First-principles data

intermetallic Mo₄RhPt₂Ni in Amm2
functional: MACE-MPA-0 (machine-learned potential)
arithmetic mean of the Voigt and Reuss shear moduli: 92.77 GPa
modulus of elasticity (Hill average): 248.0 GPa
ν_VRH: 0.337
aggregate compressional wave velocity VP: 5.337 km/s
polycrystalline shear wave velocity: 2.649 km/s
Debye temperature from elastic constants: 361.4 K

AgSTeY in R-3m, same cell size and shape as YAuSTe
functional: HSE06
calculated minimum vertical band gap: 1.700 eV